According to rev-vdW-DF2, AlClF2* dissociation to AlF2* + Cl* on the RhAl(110) surface exposing both Al and Rh has a d(Al–Cl) at the transition state for the bond being cleaved of 2.49 Å, an abs(ν_imag) at the TS, rigid slab of 19 cm⁻¹, a transition-state net Bader charge of the adsorbate of -0.33 e and a change in forward activation energy on including zero-point energy of -0.01 eV.
At the r2SCAN-D4//ωB97X-D3(BJ) level, the gas-phase dissociation TeMeBr → TeBr + CH3 (remark: not checked against measurements) shows a bond dissociation energy at 0 K of 1.99 eV.
At the B2GP-PLYP-D3(BJ)//ωB97X-D3(BJ) level, the gas-phase dissociative ionization e⁻ + Hdmpd → (CH3)2CCHCCH2 + CH3⁺ + 2 e⁻ (parent molecule: 2,4-dimethyl-1,3-pentadiene) (remark: this method's mean absolute error is over its lab check's limit) shows a minimum energy thermochemically required for the reaction at 0 K of 13.43 eV.
According to DFT-r2SCAN, B on the As site in zinc-blende aluminum arsenide (space group No. 216) has a shortest B–Al separation, defect charge 0 of 2.15 Å, a B off-site displacement, q = 0 of 0.03 Å, a shortest B–Al separation, defect charge -1 of 2.13 Å, a B off-site displacement, q = -1 of 0.07 Å, a shortest B–Al separation, defect charge -2 of 2.08 Å and a B off-site displacement, q = -2 of 0.02 Å.
At the r2SCAN+rVV10 level, a surface O atom (bonded to 2 Al, and to B of the adsorbate; 0.4 Å above the adsorbate-free surface's top heavy atom) beside intact adsorbed BCl3 on clean α-Al2O3(0001) surface (coverage 0.73 per nm²) (remark: at best metastable, as a reacted form is lower; a bond of the surface opens) shows an O-Al bond length (min) of 1.83 Å, a maximum O–Al bond length of 1.99 Å and an O–B bond length to the adsorbate of 1.39 Å.
At the DFT-r2SCAN level, O interstitial in amorphous In-Ga-O (In:Ga = 2:1) (at a site where it rests at charge 0 as a peroxide ion, with O bonded to In at 2.14 Å, In at 2.15 Å, and O bonded to In at 2.27 Å, In at 2.28 Å, In at 2.63 Å) (remark: a learned potential made the glass; not checked against measurements, and a related check on crystals missed; a single hole may be bound too weakly; one site in one model; includes a lasting rearrangement of the glass; a lower form of another sort isn't counted) shows a (−/0) defect level below the bottom of the conduction band of -0.04 eV and an acceptor ionization energy (−/0) of 1.27 eV.
At the B2GP-PLYP-D3(BJ)//ωB97X-D3(BJ) level, the gas-phase dissociative ionization e⁻ + ReO(NMe2) → ReO + NMe2⁺ + 2 e⁻ (remark: not checked against measurements; a ground state's spin is unsure; lacks the spin-orbit correction; the ion is taken intact, though it has a lower isomer) shows a minimum energy thermochemically required for the reaction at 0 K of 12.92 eV.
According to r2SCAN-D4/SMD//B3LYP-D4, the reaction of the F⁻ anion with Ti(OH)3–OTi(OH)3 (model compound for TiO2) that cleaves the Ti–O linkage in water (3 further explicit waters, etchant at 1 mol/L, a path on which the metal first binds the new group) (remark: this method missed its lab check; the metal has fewer neighbors than in many solids, so may react far more easily than its film; the metal may hold too few waters; ωB97M-V's barriers on metals are below measured ones; forms with a further bridge, which can be much lower, were left out) has a free energy of activation ΔG_act (25 °C, max. rise from reactants or any prior minimum) of 42.3 kJ mol⁻¹ and a base-10 logarithm of the per-bond Eyring rate in s⁻¹ at 25 °C and an etchant concentration of 1 mol L⁻¹ of 5.4.
According to rev-vdW-DF2, Al(EtCp)Cl adsorbed on Al-terminated RuAl(100) has a net Bader charge of the adsorbate of 0.12 e, an adsorption-induced work function change at a coverage of one adsorbate per 1.07 nm² of -0.11 eV and a maximum harmonic vibrational wavenumber of the adsorbate of 3131 cm⁻¹.
According to rev-vdW-DF2, the reaction CH2CNH* → CH2CN* + H* on Cu(111) has a d(N–H) at the transition state for the bond being cleaved of 1.46 Å, an abs(ν_imag) at the TS, rigid slab of 1135 cm⁻¹, a transition-state net Bader charge of the adsorbate of -0.29 e and a change in forward activation energy on including zero-point energy of -0.22 eV.
According to DD-PBE0 on HSE06 geometries, Pt on Si's site in diamond cubic Si (space group Fd-3m) (charge -1, spin 1/2, about C1 symmetry, nucleus: Si with 4 Si at 2.34 to 2.36 Å, 3.86 Å from the atom with the most spin) (remark: not the lowest state that a search found; the ground state is unsure) has a Voronoi atomic spin population ρ of 0.042 electrons.
According to optB88-vdW//rev-vdW-DF2, the reaction Co(cyclo[C(CHCH3)CHCHCHCH])(EtCp)* → Co(EtCp)* + cyclo[C(CHCH3)CHCHCHCH]* on Si-terminated CoSi2(111) (remark: this method puts whole depositions too far uphill) has a reaction energy E_rxn, non-interacting separate adsorbates of -1.27 eV.